At the DFT (PBE) level, Ga2Al2SiO8 (C2/m) (+0.8% biaxial strain in the (001) plane) shows a longest Al–neighbour distance in the first coordination sphere of 2.023 Å and a strain perpendicular to the (001) plane of -0.471 %. At the DFT (PBEsol) level, CoAl7 (Pmmm, orthorhombic) shows a longest Al–neighbour distance in the first coordination sphere of 2.969 Å. At the DFT (PBEsol) level, PtNiCu2Al4 (Pmmm, orthorhombic) (+2% (001) biaxial strain) shows a longest Al–neighbour distance in the first coordination sphere of 3.073 Å and a strain perpendicular to the (001) plane of -2.694 %. At the DFT (PBE) level, MnFeAlSb (P21) (-3% uniaxial strain along [001]) shows a longest Al–neighbour distance in the first coordination sphere of 3.160 Å and an average strain perpendicular to the loading direction of 0.827 %. According to DFT (PBEsol), InGa3Al2N6 (Cm, monoclinic) (+1% [010] uniaxial strain) has a longest Al–neighbour distance in the first coordination sphere of 1.949 Å and an average strain perpendicular to the loading direction of -0.254 %. According to DFT (PBEsol), beta-GaAlO3 (-1% (001) biaxial strain) has a longest Al–neighbour distance in the first coordination sphere of 1.797 Å and a strain perpendicular to the (001) plane of 0.616 %. At the DFT (PBE) level, ordered In0.5Al0.5As0.5Sb0.5 (Pmm2, orthorhombic) (+0.5% (001) biaxial strain) shows a longest Al–neighbour distance in the first coordination sphere of 2.678 Å and a strain perpendicular to the (001) plane of -0.505 %. At the DFT (PBEsol) level, Cr2AlAs (P21) (-1.5% biaxial strain in the (100) plane) shows a longest Al–neighbour distance in the first coordination sphere of 2.985 Å and a strain perpendicular to the (100) plane of 1.049 %. According to DFT (PBE), ordered Ga0.75Al0.25P0.5As0.5 (Amm2, orthorhombic) (-1.2% [010] uniaxial strain) has a longest Al–neighbour distance in the first coordination sphere of 2.451 Å and an average strain perpendicular to the loading direction of 0.268 %. At the DFT (PBE) level, ordered Ga0.5Al1.5BAs3 (Cm, monoclinic) (-1% (001) biaxial strain) shows a longest Al–neighbour distance in the first coordination sphere of 2.529 Å and a strain perpendicular to the (001) plane of 0.610 %. At the PBE+D3(BJ) level, AlB3N4 (Imm2) (at 1 GPa) shows a longest Al–neighbour distance in the first coordination sphere of 1.698 Å and a volumetric strain of -2.958 %. At the DFT (PBE) level, ordered In0.75Al0.25Sb0.75As0.25 (Pmmm, orthorhombic) shows a longest Al–neighbour distance in the first coordination sphere of 2.941 Å. At the PBE+D3(BJ) level, AlB7N6P2 (Pm, monoclinic) (at a pressure of 1 GPa) shows a longest Al–neighbour distance in the first coordination sphere of 2.706 Å and a volumetric strain of -3.446 %. According to r2SCAN meta-GGA, AlCu (P-1, triclinic) (-1% [001] uniaxial strain) has a longest Al–neighbour distance in the first coordination sphere of 3.056 Å and an average strain perpendicular to the loading direction of 0.262 %. According to DFT (PBE), ordered In0.4Ga0.4Al0.2Sb (Imm2, orthorhombic) (-1.5% (001) biaxial strain) has a longest Al–neighbour distance in the first coordination sphere of 2.695 Å and a strain perpendicular to the (001) plane of 1.402 %. At the DFT (PBEsol) level, In2AlP2Sb (Imm2, orthorhombic) (-1% (001) biaxial strain) shows a longest Al–neighbour distance in the first coordination sphere of 2.615 Å and a strain perpendicular to the (001) plane of 1.084 %. At the DFT (PBEsol) level, AlGaB2N4 (Amm2) (+1% uniaxial strain along [001]) shows a longest Al–neighbour distance in the first coordination sphere of 1.858 Å and an average strain perpendicular to the loading direction of -0.284 %. At the DFT (PBE) level, ordered AlTa0.5Nb0.5N2O (P1, triclinic) (+1% (001) biaxial strain) shows a longest Al–neighbour distance in the first coordination sphere of 1.916 Å and a strain perpendicular to the (001) plane of -1.046 %. At the DFT (PBEsol) level, Sr2GaAl2Ge (Pmm2, orthorhombic) (+1.5% (100) biaxial strain) shows a longest Al–neighbour distance in the first coordination sphere of 2.532 Å and a strain perpendicular to the (100) plane of -0.657 %. At the DFT-LDA level, Al6PAs3Sb2 (Pmm2, orthorhombic) (-1.2% [010] uniaxial strain) shows a longest Al–neighbour distance in the first coordination sphere of 2.604 Å and an average strain perpendicular to the loading direction of 0.323 %. According to DFT (PBE), La2YAl3O9 (Cmmm, orthorhombic) (+2% (001) biaxial strain) has a longest Al–neighbour distance in the first coordination sphere of 1.947 Å and a strain perpendicular to the (001) plane of -1.388 %. According to r2SCAN meta-GGA, ordered In0.5Al0.5N (Cm, monoclinic) (+1.2% [010] uniaxial strain) has a longest Al–neighbour distance in the first coordination sphere of 2.000 Å and an average strain perpendicular to the loading direction of -0.325 %. At the DFT (PBEsol) level, ordered Ga0.75Al0.25N (Pm, monoclinic) (at a pressure of 15 GPa) shows a longest Al–neighbour distance in the first coordination sphere of 1.860 Å and a volumetric strain of -6.529 %. According to DFT (PBEsol), Ag3Al5 (Amm2, orthorhombic) (+1.5% [001] uniaxial strain) has a longest Al–neighbour distance in the first coordination sphere of 2.891 Å and an average strain perpendicular to the loading direction of -0.553 %. At the DFT (PBEsol) level, Ga4Al2P5As (Cm, monoclinic) (+2% (001) biaxial strain) shows a longest Al–neighbour distance in the first coordination sphere of 2.446 Å and a strain perpendicular to the (001) plane of -1.526 %. According to DFT (PBEsol), ordered In0.4Ga0.4Al0.2N (Imm2, orthorhombic) (+2% (001) biaxial strain) has a longest Al–neighbour distance in the first coordination sphere of 1.929 Å and a strain perpendicular to the (001) plane of -2.428 %. According to DFT (PBEsol), ordered In0.5Al0.5P0.5Sb0.5 (Pmm2, orthorhombic) (+2.4% [001] uniaxial strain) has a longest Al–neighbour distance in the first coordination sphere of 2.642 Å and an average strain perpendicular to the loading direction of -0.791 %. At the DFT (PBE) level, Zn6GaAl3O12 (Cm) (-1% uniaxial strain along [001]) shows a longest Al–neighbour distance in the first coordination sphere of 2.054 Å and an average strain perpendicular to the loading direction of 0.368 %. According to DFT (PBEsol), Sb2TiAlO6 (Pmm2) (at 2.5 GPa) has a longest Al–neighbour distance in the first coordination sphere of 1.913 Å and a volumetric strain of -2.469 %. At the DFT (PBEsol) level, Ir2CoAl3 (C2/m, monoclinic) (+2.4% [010] uniaxial strain) shows a longest Al–neighbour distance in the first coordination sphere of 3.107 Å and an average strain perpendicular to the loading direction of -0.618 %. According to r2SCAN meta-GGA, GaAlS3 (Cc, monoclinic) (+0.75% (001) biaxial strain) has a longest Al–neighbour distance in the first coordination sphere of 2.305 Å and a strain perpendicular to the (001) plane of -0.277 %. According to DFT (PBEsol), Al4SnO8 (C2/m, monoclinic) (+1.5% (001) biaxial strain) has a longest Al–neighbour distance in the first coordination sphere of 2.049 Å and a strain perpendicular to the (001) plane of -0.887 %.